Calculated properties

BaNiPb2 in Cmcm (+1% uniaxial strain along [100]) was studied in HSE06, where its V/N equals 28.3 Å^3/atom.
Within rev-vdW-DF2, MoZrS₂Te₂ in No. 187 is found to have a V/N of 23.4 Å^3/atom.
Within PET-OMAD-S+D3(BJ) (machine-learned potential), W₂HfS₈ in No. 164 is found to have a V/N of 23.2 Å^3/atom.
Within SevenNet-0 (machine-learned potential), La₂OSeF₂ in No. 166 (at 8 GPa) is found to have a V/N of 17.3 Å^3/atom.
Within vdW-DF3-opt2, SnZrS₂Se₂ in No. 12 is found to have a V/N of 24.4 Å^3/atom.
Within SevenNet-0 (machine-learned potential), Ru₃VNbSi₂ in No. 160 is found to have a V/N of 15.0 Å^3/atom.
BaAg2Pd in Cmcm (+0.8% biaxial strain in the (100) plane) was studied in PBEsol, where its V/N equals 24.0 Å^3/atom.
Within PBEsol, Cu₂Ni in No. 63 is found to have a V/N of 11.0 Å^3/atom.